Hf2Rh (Fd-3m), Ta substituting for Hf (6-fold site), 1 in 16; DFT-PBEsol; density of states N(E) averaged over approximately E_F ± 0.4 eV 0.966 states/eV per atom
Ca2AgCu4As3 (#115); DFT (r2SCAN); density of states N(E) averaged over approximately E_F ± 0.4 eV 0.284 states/eV per atom
Ti5Se4 (#87), N(Se), 1 in 12; r2SCAN+rVV10; density of states N(E) averaged over approximately E_F ± 0.4 eV 0.710 states/eV per atom
Ca5Sb3 (#193); MS-PBEl; density of states N(E) averaged over approximately E_F ± 0.4 eV 0.265 states/eV per atom
Ba5Sr4Ca4 (#2); DFT-PBEsol; density of states N(E) averaged over approximately E_F ± 0.4 eV 1.389 states/eV per atom
Zr5Ru (#123), Ti(Zr) (site 3 of 3), 1 in 20; DFT-PBEsol; density of states N(E) averaged over approximately E_F ± 0.4 eV 1.131 states/eV per atom
Zr4Nb2C3N3 (C2/m), neutral C vacancy (site 2 of 2), 36-atom cell; DFT (r2SCAN); density of states N(E) averaged over approximately E_F ± 0.4 eV 0.288 states/eV per atom
HfNbO4 (#113), neutral v(Nb), 24-atom cell; DFT (r2SCAN) (remark: doubtful: a missing or small moment may come from starting with too little spin, or none); density of states N(E) averaged over approximately E_F ± 0.4 eV 0.367 states/eV per atom
Ti3GaC (#221), neutral v(Ga), 40-atom cell; hybrid DFT (HSE06); density of states N(E) averaged over approximately E_F ± 0.4 eV 0.471 states/eV per atom
SrFeRhAs2 (#119), neutral v(Sr), 25-atom cell; MS-B86bl; density of states N(E) averaged over approximately E_F ± 0.4 eV 0.438 states/eV per atom
lautite (CuAsS) (#62), Br(S), 1 in 8; hybrid DFT (HSE06); density of states N(E) averaged over approximately E_F ± 0.4 eV 0.112 states/eV per atom
La2Zn4Ga3Sn (C222), Sr substituting for La, 1 in 6; DFT-PBEsol; density of states N(E) averaged over approximately E_F ± 0.4 eV 0.298 states/eV per atom